## Cu₂WO₅ (space group C2/m), S(O) (4-fold site), substituted fraction x = 1/20
r2SCAN results
remark: doubtful
energy of substitution: 1.6 eV

## Ti₄TaGe₃ (space group C2/c), As(Ge) (next to 2 Ge and 8 Ti), substituted fraction x = 1/12
PET-OMAD-S (machine-learned potential) results
energy of substitution: -0.4 eV

## TiRhZn (space group P3̄m1), Nb(Ti), substituted fraction x = 1/12
r2SCAN results
energy of substitution: 1.0 eV

## stibnite Sb₂S₃, Na(Sb) (3-fold site), substituted fraction x = 1/16
optB86b-vdW results
remark: doubtful: it includes the strain energy of another functional's geometry
energy of substitution: 0.1 eV